Computed values

Crystal	Space group	Theory	Remark	top zone-centre optical mode [cm⁻¹]
La2CoRhO6	No. 148	DFT-PBEsol	without LO-TO splitting	593
Al2GeO5	No. 63	DFT-PBEsol	without LO-TO splitting	892
Fe5PtPd4	P4/mmm	PET-OMat-S (machine-learned potential)	without LO-TO splitting	243
VNi2Ga	No. 123	PET-OMat-S (machine-learned potential)	without LO-TO splitting	266
Nb3Se2	No. 139	DFT (LDA)	without LO-TO splitting	287
In2PSb	No. 46	DFT-PBEsol	without LO-TO splitting	296
CaYCu2Ge2	No. 164	DFT-PBEsol	without LO-TO splitting	229
Ru2CoNiAl4	No. 139	DFT-PBEsol	without LO-TO splitting	375
W2IrPt	No. 123	PET-OMat-S (machine-learned potential)	without LO-TO splitting	188
MnCo3Al2	P4/mmm	DFT-r2SCAN	without LO-TO splitting	394
MgMnBi2S4Cl2	No. 12	DFT-PBEsol	not the ground state; without LO-TO splitting	330
Rh2Sn3	No. 194	DFT-PBEsol	without LO-TO splitting	198
Ti5Ni7	P-3m1	DFT-PBEsol	without LO-TO splitting	390
Rb2KAs	P63/mmc	DFT-PBEsol	without LO-TO splitting	127
Pd5Se	No. 12	DFT-PBEsol	without LO-TO splitting	219
SnSi8C	No. 160	PET-MAD-S 1.6 (machine-learned potential)	without LO-TO splitting	757
Ta4Nb3	R-3m	PET-OMAD-S (machine-learned potential)	without LO-TO splitting	183
Ga6SbAs5	No. 157	DFT-PBEsol	without LO-TO splitting	272
Mg2Pb3S3Se2	No. 160	DFT-PBEsol	without LO-TO splitting	289
MgGdAg	No. 189	DFT-r2SCAN	not the ground state; doubtful: it relaxed to a cell whose proportions differ from the given one's by over 8%; without LO-TO splitting	255
CoCu3Sn6	No. 14	DFT-PBEsol	without LO-TO splitting	249
Ni6ZnGa8	No. 148	DFT-PBEsol	without LO-TO splitting	279
V4Co5	No. 139	MEAM (force field)	without LO-TO splitting	240
Ca2MgO3	No. 164	DFT-PBEsol	without LO-TO splitting	555